DFT results

Task: estimate the PBEsol result for the (010) surface of Sc$_{2}$Ni$_{2}$Zn in Immm (10.2 Å thick film).
Answer: specific surface energy 1.93 J/m2

Q: What does r2SCAN give for SrLa$_{2}$ZrO$_{6}$ in R3?
A: The mean atomic volume is 16.0 Å³/atom.

Q: What does vdW-DF2 give for Br$_{\mathrm{S}}$ (site 3 of 6) in ordered SnS$_{1.5}$Te$_{0.5}$ in P3m1 (substituted fraction x = 1/18) (remark: doubtful: it includes the strain energy of another functional's geometry)?
A: The substitution energy E$_{sub}$ is -0.69 eV.

Q: What does PBEsol give for the (010) surface of Bi2SSe2 in Pnma (8.1 Å film)?
A: The specific surface energy is 0.36 J/m2.

Q: What does rMS-RPBEl give for W$_{\mathrm{Sc}}$ in ScZn$_{2}$ in P-62m (substituted fraction x = 1/9) (remark: doubtful: it includes the strain energy of another functional's geometry)?
A: The substitution energy E$_{sub}$ is 2.67 eV.

Q: What does HSE12 give for F$_{\mathrm{O}}$ (site 1 of 2) in Nb$_{4}$O$_{5}$ in P4$_{2}$/nmc (substituted fraction x = 1/20)?
A: The average DOS within approximately ±0.4 eV of the Fermi level is 0.115 states/eV per atom.

Task: estimate the r2SCAN result for the (100) surface of LaCuAuGe2 in I-4m2 (8.5 Å film).
Answer: specific surface energy 1.24 J/m2

Task: estimate the r²SCAN+rVV10 result for the (010) surface of Mg2C3 in C2/m (11.6 Å film).
Answer: valence band maximum below the vacuum level 4.33 eV